Formula  Space group  System  Functional  Result
Mg3O2Se  Cc, monoclinic  -  HSE06  volume per atom 15.4 Å3/atom
AlIn4Ir4B  C2/m, monoclinic  -  BEEF-vdW  formation enthalpy -0.28 eV per atom
InAgHf  P63/mmc, hexagonal  in the unit cell of HfPdIn  WC  N(E) within ~0.2 eV of E_F 0.618 states/eV per atom
AlCuRuNb  F-43m, cubic  -  PBEsol  N(E) within ~0.2 eV of E_F 0.935 states/eV per atom; mean Fermi speed 2.552 10⁵ m/s; Voigt–Reuss–Hill shear modulus 43.97 GPa; aggregate Young's modulus Y (VRH) 123.0 GPa; polycrystalline Poisson's ratio ν (Hill average) 0.399